- a-Al0.9Ti0.1O1.13N0.28–gallium nitride interface: r2SCAN with hybrid band edges (remark: a learned potential made the glass) hole barrier 0.544 eV
- hexagonal cadmium (0001)/triclinic CaGe2O5 (10-1) stack: r2SCAN+rVV10 (remark: this method failed a lab check: work of separation) work of separation 0.95 J/m²
- a-La0.5Ta0.5O1.22N0.52–gallium nitride interface: r2SCAN meta-GGA (remark: a learned potential made the glass) insulator density 7.178 g/cm³, insulator's optical permittivity 4.881
- CuPd (110)/lanthanum scandate (001) (orthorhombic perovskite structure): r2SCAN+rVV10 with HSE06 band edges electron barrier 2.95 eV
- face-centered cubic gold (100)/cubic dititanium carbide (100) stack: r2SCAN+rVV10 work of separation 2.73 J/m², shortest distance across 2.52 Å, contact potential 1.28 eV
- F-43m ZnSe(110) on I-42d ZnSiAs2(110): r2SCAN+rVV10 with dielectric-dependent hybrid r2SCAN band edges (remark: not checked against measurements) valence offset (film less substrate) -1.09 eV, conduction offset (film less substrate) -0.11 eV
- a-Ge2In2O7–gallium nitride interface: r2SCAN with hybrid band edges (remark: a learned potential made the glass) hole barrier 1.379 eV
- tetragonal iron platinum (001)/tetragonal lanthanum copper oxysulfide (001) stack: r2SCAN+rVV10 (remark: this method failed a lab check: work of separation) work of separation 2.63 J/m²
- orthorhombic BaCu2S2 (101)/trigonal lanthanum oxyselenide (0001) stack: r2SCAN+rVV10 work of separation 0.85 J/m², shortest distance across 2.04 Å, interface dipole 1.41 eV
- a-SiO2–gallium phosphide interface: dielectric-dependent PBE0 (remark: a learned potential made the glass; this method failed its lab check) theoretical insulator gap 9.830 eV
- hexagonal SrAg5 (10-10)/α-Tl (10-10) stack: r2SCAN+rVV10 work of separation 1.26 J/m², shortest distance across 2.89 Å, contact potential 0.68 eV
- Al0.8125Ga0.1875As0.75Sb0.25/In0.5Ga0.5As interface on a (110) InP substrate: HSE06 + SOC electron barrier from the first layer into the second -0.873 eV, hole barrier from the first layer into the second -0.076 eV, theoretical first layer's gap 1.592 eV, theoretical second layer's gap 0.644 eV
- crystalline Ta3WN4/a-ZrO2: r2SCAN meta-GGA (remark: a learned potential made the glass; this method failed its lab check) effective work function 4.167 eV
- yttrium indium oxide/lanthanum scandate interface on a (001) LaScO3 substrate: a dielectric-dependent hybrid + SOC (remark: this method failed a lab check: barrier for electrons) electron barrier from the first layer into the second 1.302 eV
- 1L-MoSe2/cobalt (10-10): r2SCAN+rVV10 with HSE06 band edges (remark: this method failed a lab check: a barrier's change between two contacts, against spectra) electron barrier 0.719 eV, hole barrier 1.086 eV
- Sc5Sn3 on Ga2AsSb(001): r2SCAN meta-GGA interface energy -0.52 J/m²
- Ga2AsP (001) contacted by ScNi2: r2SCAN with HSE06 band edges (remark: this method failed its lab check) electron barrier 0.86 eV, hole barrier 0.95 eV
- As_Si at the TiSi(010)/Si(110) interface, 1.59 × 10¹⁴ atoms per square centimeter: r2SCAN meta-GGA (remark: an idealized interface; this method failed its lab check) shift of the electron barrier (doped less clean) 0.02 eV
- rhombohedral calcium cyanamide (11-20)/trigonal zirconium disulfide (0001) stack: r2SCAN+rVV10 work of separation 0.35 J/m², shortest distance across 2.94 Å, interface dipole -0.70 eV
- crystalline titanium/a-ZrO2, interfacial oxygen 4.5 nm⁻²: r2SCAN meta-GGA (remark: a learned potential made the glass; this method failed its lab check) effective work function 3.554 eV
- L12-ordered CuAu3 (111)/trigonal Co2AlSi2 (01-11) stack: r2SCAN+rVV10 work of separation 2.48 J/m², shortest distance across 2.41 Å, contact potential 0.45 eV
- copper (001)/boron nitride (0001) (layered boron nitride structure): r2SCAN+rVV10 spacing 3.21 Å
- I4mm BaSrTi2O6(100) [perovskite (110)] on Cc BiScO3(010): r2SCAN+rVV10 work of separation 2.02 J/m², shortest distance across 1.90 Å
- cubic lead selenide (110)/cubic indium arsenide (110) stack: r2SCAN+rVV10 work of separation 0.92 J/m², shortest distance across 2.71 Å, interface dipole -0.33 eV